{"compound": "MoMnGaC", "space_group": "P-3m1, trigonal", "system": "(11-20) slab, 4.4 Å thick", "method": "DFT (r2SCAN)", "WF [eV]": 4.1}
{"compound": "Ca2CuF8", "space_group": "C2/m, monoclinic", "system": "(100) slab, 4.4 Å thick", "method": "GAM", "highest spin moment of any atom [μB]": 0.467}
{"compound": "FeNi5", "space_group": "Cmmm, orthorhombic", "method": "MACE-MPA-0 (machine-learned potential)", "lowest Γ-point phonon frequency excluding acoustic modes (imaginary reported as negative) [1/cm]": 162.5}
{"compound": "HfZr3SeTe7", "space_group": "Pm, monoclinic", "system": "S(Te) (site 5 of 7), on 1 of 14 sublattice sites", "method": "DFT (r2SCAN)", "electronic DOS in a window of about ±0.4 eV centered on the Fermi energy [states/eV per atom]": 0.196}
{"compound": "Pd4AuSn", "space_group": "C2/m, monoclinic", "system": "(110) slab, 7.1 Å thick", "method": "DFT (r2SCAN)", "E_surf [J m-2]": 1.5}
{"compound": "In2GaTe3", "space_group": "I4/mmm", "system": "(110) surface, 9.1 Å film", "method": "DFT-LDA", "remark": "doubtful", "electronic DOS in a window of about ±0.2 eV centered on the Fermi energy [states/eV per atom]": 0.430}
{"compound": "Lu2ScHfN4", "space_group": "Cmmm, orthorhombic", "method": "DFT (r2SCAN)", "mean separation ⟨d⟩ between lutetium and its 6 closest neighbors [Å]": 2.313}
{"compound": "In5PAs4", "space_group": "Imm2, orthorhombic", "system": "(010) slab, 10.7 Å thick", "method": "hybrid DFT (HSE06)", "calculated bandgap [eV]": 1.4}
{"compound": "BaMg6Zn4", "space_group": "P-6m2, hexagonal", "system": "neutral V(Zn) (9-fold site), simulation box of 33 atoms", "method": "hybrid DFT (HSE06)", "electronic DOS in a window of about ±0.4 eV centered on the Fermi energy [states/eV per atom]": 0.367}
{"compound": "Ga5P2AsSb2", "space_group": "Imm2, orthorhombic", "system": "(100) slab, 8.1 Å thick", "method": "hybrid DFT (HSE06)", "avg. NN distance rNN [Å]": 2.433, "film thickness measured between the outermost atomic centers [Å]": 7.354, "minimum distance between any two atoms [Å]": 2.334}
{"compound": "MgSc2Se4 spinel", "system": "neutral Mg(i), simulation box of 28 atoms", "method": "DFT (r2SCAN)", "maximum change in position of a host atom [Å]": 1.942}
{"compound": "Ta2Pd", "space_group": "Fmmm, orthorhombic", "system": "(010) slab, 12.8 Å thick", "method": "hybrid DFT (HSE06)", "WF [eV]": 4.2}
{"compound": "YAg8", "space_group": "I4/mmm, tetragonal", "system": "(110) slab, 18.6 Å thick", "method": "r2SCAN+D3(BJ)", "calculated bandgap [eV]": 0.0}
{"compound": "Cd2Zn3S5", "space_group": "C2, monoclinic", "system": "(100) slab, 17.6 Å thick", "method": "hybrid DFT (HSE06)", "E_surf [J m-2]": 0.9}
{"compound": "AsNbO4", "space_group": "P-1, triclinic", "system": "Sn(As), on 1 of 6 sublattice sites", "method": "MS-PBEl", "total spin moment per cell [μB]": 1, "highest spin moment of any atom [μB]": 0.361}
{"compound": "thortveitite-type In2Ge2O7", "space_group": "C2/m, monoclinic", "system": "Zr(In), on 1 of 6 sublattice sites", "method": "DFT-LDA", "calculated maximum bandgap in the neighbourhood of the Fermi energy [eV]": 1.922, "calculated highest occupied to lowest unoccupied eigenvalue gap [eV]": 0.000, "experimental value": "undoped In2Ge2O7 (C2/m): band gap 4.43 eV"}
{"compound": "Pb4SnSe4Te", "space_group": "Cm", "system": "(010) surface, 4.3 Å film", "method": "HSE12s", "remark": "doubtful: it includes the strain energy of another functional's geometry", "E_surf [J m-2]": 0.2}
{"compound": "Ti4Si3Ge", "space_group": "P2/m, monoclinic", "system": "neutral Ti(Si) (site 3 of 3), simulation box of 32 atoms", "method": "hybrid DFT (HSE06)", "electronic DOS in a window of about ±0.4 eV centered on the Fermi energy [states/eV per atom]": 0.423}
{"compound": "Sn2PtS6", "space_group": "C2/m, monoclinic", "system": "2D sheet, thickness 1 layer", "method": "HSE12", "calculated minimum direct band gap [eV]": 3.205, "hole effective mass (harmonic mean over directions) [m_e]": 0.532}
{"compound": "La2Pt4Ga3Si", "space_group": "C222, orthorhombic", "method": "SCAN+rVV10", "electronic DOS in a window of about ±0.4 eV centered on the Fermi energy [states/eV per atom]": 0.470}
{"compound": "SrGaF5", "space_group": "C2/c, monoclinic", "method": "DFT (PBEsol)", "ΔHf [eV/atom]": -3.2}
{"compound": "Hf3ZrRh2", "space_group": "P4/mmm, tetragonal", "method": "PET-OMAD-S (machine-learned potential)", "GH [GPa]": 47.54, "E_Hill [GPa]": 127.6, "elastic tensor component C11 [GPa]": 188.6, "elastic tensor component C12 [GPa]": 133.4, "elastic tensor component C13 [GPa]": 100.3, "elastic tensor component C33 [GPa]": 175.7}
{"compound": "Sr6AgIn", "space_group": "C2/m, monoclinic", "method": "DFT (r2SCAN)", "unit cell dimension a [Å]": 8.207, "unit-cell parameter b [Å]": 8.207, "c [Å]": 11.15}
{"compound": "Sr4O2TeSe", "space_group": "Amm2", "method": "SevenNet-l3i5 (machine-learned potential)", "ΔHf [eV/atom]": -2.3}
{"compound": "Cd4Hg3S6Se", "space_group": "Cm, monoclinic", "method": "PET-OMat-S (machine-learned potential)", "ΔHf [eV/atom]": -0.4}
{"compound": "LaScRhSi2", "space_group": "I-4m2, tetragonal", "system": "(100) slab, 4.2 Å thick", "method": "TASK", "remark": "doubtful", "electronic DOS in a window of about ±0.2 eV centered on the Fermi energy [states/eV per atom]": 0.525}
{"compound": "BaYSe2F", "space_group": "P4/mmm, tetragonal", "system": "neutral O(i), relative to the pure elements, supercell of 30 atoms", "method": "DFT (r2SCAN)", "energy of formation [eV]": -1.4}
{"compound": "Pt4S3Te5", "space_group": "P3m1, trigonal", "system": "Se(Te) (site 2 of 5), on 1 of 20 sublattice sites", "method": "HSE03", "electronic DOS in a window of about ±0.4 eV centered on the Fermi energy [states/eV per atom]": 0.278}
{"compound": "KAgF3", "space_group": "Pnma, orthorhombic", "system": "(100) slab, 6.2 Å thick", "method": "AM05", "WF [eV]": 6.2}
{"compound": "ZrSnS4", "space_group": "C2/m, monoclinic", "system": "neutral Sn(i), relative to the pure elements, supercell of 36 atoms", "method": "MACE-MPA-0+D3(BJ) (machine-learned potential)", "energy of formation [eV]": 0.3}
{"compound": "Nb2WCo9", "space_group": "P4/mmm, tetragonal", "system": "neutral W(Co) (site 1 of 4), relative to the pure elements, supercell of 48 atoms", "method": "MACE-MPA-0 (machine-learned potential)", "energy of formation [eV]": 1.2}
{"compound": "CaZnPtGe2", "space_group": "I-4m2, tetragonal", "system": "Cd(Ca), on 1 of 5 sublattice sites", "method": "DFT (r2SCAN)", "substitution energy E_sub [eV]": 2.9}